Simulation summary

Crystal	Case	Theory	Remark	Vacuum work function [eV]
ZrTe2	sheet, two layers, turned 180°, Te over Te	optB88-vdW	-	5.01
carbon (C)	isolated sheet, 2L, θ = 0°, C-over-hollow registry	PBEsol	doubtful	4.36
ClCrP	isolated sheet, bilayer, one layer rotated by 180°, P directly above Cr	rev-vdW-DF2	doubtful	6.36
Pt3Se4Te2	isolated sheet, bilayer, one layer rotated by 180°, Se directly above Te	LDA	doubtful	5.54